Calculated properties

Task: estimate the HSE06 hybrid DFT result for interstitial H in Cu2O (space group Pn-3m) (net spin 0 μB at charge +1 and 1 μB at charge 0, in a metastable form at charge 0) (remark: one vibration describes it poorly; such values missed their lab check).
Answer: Huang Rhys factor (charge +1, from the geometry of charge 0) 37, effective phonon energy (charge +1, along the +1/0 configuration coordinate) 15 meV, effective phonon energy (charge 0, along the +1/0 configuration coordinate) 12 meV and emission width at 0 K (hole capture at charge 0) 0.14 eV

Q: What does LDA on r2SCAN+rVV10 geometries give for a free-standing wurtzite (P6_3mc) AlN(10-10) slab with 6 cation layers (3×2 cell, bare, doped with 1 Y for Al per 92 Å² cell, dopants in the outermost cation layer) (remark: not checked against measurements)?
A: The solution energy (taking up rock-salt YN and giving off wurtzite AlN) is -0.136 eV per Y and the change on doping in the vacuum-level step (face near the dopants minus far face) is -0.82 eV.

Task: estimate the HSE06 hybrid DFT result for the Si_Ga–O_As pair in gallium(III) arsenide (GaAs) (charge +1, spin 1/2, about C1 symmetry, nucleus: Si with 1 O at 1.62 Å and 3 As at 2.38 to 2.48 Å, part of the defect, 3.96 Å from the atom with the most spin) (remark: this charge is never the stable one; rough, as it's sensitive to the k-mesh; the isotropic part lacks core polarization).
Answer: principal ²⁹Si hyperfine value (smallest in size) 1.45 MHz, principal ²⁹Si hyperfine value (middle in size) 1.73 MHz and principal ²⁹Si hyperfine value (largest in size) -3.33 MHz

Task: estimate the r2SCAN molecular dynamics result for the recoil ejection of Al from the surface of restructured form of amorphous Al2O3 with F (kick along the outward normal to the Al atom, which has 3 Al-O and 1 Al-F bonds to the surface and lies 2.74 Å below the highest atom, 1.11 nm² cell at 0 K, one trajectory after a recoil of 20.64 eV) (remark: a learned potential made the glass).
Answer: kinetic energy of the Al along the normal (at 40.81 fs) 5.31 eV, kinetic energy of the Al along the normal (at 48.31 fs) 4.65 eV, kinetic energy of the Al along the normal (at 57.94 fs) 4.07 eV and kinetic energy of the Al along the normal (at 68.18 fs) 3.63 eV

Task: estimate the HSE06 hybrid DFT result for F at an O vacancy near the interface of SiO2 with the polar faces of 4H-SiC (2.6 Å into the amorphous SiO2 from interface 1, the Si face, (0001), of 4H-SiC against SiO2) (remark: one site in one model; the passivant doesn't stay bonded at the defect; not checked against measurements).
Answer: binding energy (positive if bound) relative to interstitial F 3.2 Å into the amorphous SiO2 (Fermi level at the CBM of 4H-SiC) 1.84 eV

Q: What does CCSD(T)//ωB97X-D3(BJ) give for the ligand redistribution CuI(g) + Al(CH3)2Cl(g) → CuCl(g) + Al(CH3)2I(g) (remark: not checked against measurements)?
A: The reaction enthalpy at 298 K is 53.2 kJ/mol.

Q: What does ωB97M-V//r2SCAN+rVV10 give for the etch step *GaF + *N + HF(g) + HF(g) → *GaF-F + *N-H + HF(g), where F is shared with Ga (HF splitting its H-F bond over GaF and N, with a second HF as the proton's relay) on (0001) surface of GaN with an F : top-Ga ratio of 3 : 4 (at a site where one N atom starts bonded to Ga at 1.95, Ga at 1.97, Ga at 1.98, Ga at 1.99 Å, 1.05 nm² cell) (remark: not checked against measurements; other bonds change too; the polar slab has an unscreened field)?
A: The reaction energy (from the separated reactants to the separated products) is -0.83 eV.

Task: estimate the LAK on r2SCAN geometries result for an O atom (bonded to 4 Zn; 3.85 Å from the defect) at interstitial H (charge +1; as a hydroxyl; nearest metals Zn at 2.3 Å, In at 2.5 Å, In at 2.5 Å, In at 2.7 Å and In at 2.8 Å) in amorphous indium-zinc oxide (1:3 In:Zn) (remark: such values missed their lab check; a learned potential made the glass).
Answer: quadrupole coupling C_Q of ¹⁷O 1.44 MHz

Task: estimate the optB88-vdW//rev-vdW-DF2 result for the reaction SiH3CH3* → SiH2CH3* + H* on Co/Si-terminated CoSi(100) precovered with 2.6 acac per nm² (1.56 nm² cell, acac: acetylacetonate) (remark: not checked against measurements).
Answer: reaction energy (each species adsorbed separately) 0.33 eV

Q: What does r2SCAN+rVV10 give for a surface F atom (bonded to 2 Hf; 0.2 Å below the adsorbate-free surface's top heavy atom; one of 3 alike) beside intact adsorbed SiH(NMe2)3 on monoclinic HfO2(-111) fluorinated to 18.3 F atoms/nm² (coverage 0.76 per nm²) (remark: the surface is metastable, as it has a lower form; a bond of the surface opens)?
A: The bond length F-Hf is 2.14 Å.

Q: What does r2SCAN meta-GGA give for zirconium monocarbide (ZrC) (space group Fm-3m, cubic) (in shear on (110) along [1-10], other stresses relaxed) (remark: past the first instability in r2SCAN)?
A: The shortest Zr-C distance (among the unstrained crystal's neighbours, at the highest stress) is 2.19 Å and the longest Zr-C distance (among the unstrained crystal's neighbours, at the highest stress) is 2.83 Å.

Q: What does r2SCAN-D4//ωB97X-D3(BJ) give for the gas-phase protolysis AlCl3 + PH3 → Al(PH2)Cl2 + HCl (remark: the same calculation in ωB97M-V missed its lab check on activation energies; the saddle lies below the separated products)?
A: The activation enthalpy at 298 K (from separated reactants, singlet path) is 70.3 kJ/mol.